Calculated properties

According to r²SCAN+rVV10, Ba2ZnSe3(101) (space group Pnma) has a surface energy of 0.61 J/m2.